{"formula": "SrPdAl₃ intermetallic", "sg": "I4mm, No. 107", "xc": "LAK", "D(E) averaged from about 0.2 eV below to about 0.2 eV above E_F [states/eV per atom]": 0.406}
{"formula": "TiHg intermetallic", "sg": "P4/nmm, No. 129", "xc": "WC", "remark": "doubtful", "D(E) averaged from about 0.2 eV below to about 0.2 eV above E_F [states/eV per atom]": 0.830, "average electron speed at the Fermi level [10⁵ m/s]": 3.389}
{"formula": "WTiSi (tungsten titanium silicide)", "sg": "Pmmn, No. 59", "case": "same cell size and shape as WMoSi", "xc": "SCAN", "D(E) averaged from about 0.2 eV below to about 0.2 eV above E_F [states/eV per atom]": 0.498}
{"formula": "La₃As₂Te", "sg": "Immm, No. 71", "xc": "vdW-DF3-opt1", "D(E) averaged from about 0.2 eV below to about 0.2 eV above E_F [states/eV per atom]": 0.322}
{"formula": "BaYB2O6", "sg": "R-3", "case": "on the lattice of BaScB2O6", "xc": "DFT-PBEsol", "D(E) averaged from about 0.2 eV below to about 0.2 eV above E_F [states/eV per atom]": 0.794}
{"formula": "Hf2ZrSeTe5", "sg": "P3m1", "case": "at 2 GPa", "xc": "SCAN+rVV10", "D(E) averaged from about 0.2 eV below to about 0.2 eV above E_F [states/eV per atom]": 0.233}
{"formula": "Nb₅W₃ intermetallic", "sg": "P4/mmm, No. 123", "xc": "rMS-RPBEl", "D(E) averaged from about 0.2 eV below to about 0.2 eV above E_F [states/eV per atom]": 0.860}
{"formula": "zirconium diphosphide", "sg": "P6/mmm, No. 191", "xc": "rMS-RPBEl", "D(E) averaged from about 0.2 eV below to about 0.2 eV above E_F [states/eV per atom]": 0.581, "average electron speed at the Fermi level [10⁵ m/s]": 7.306}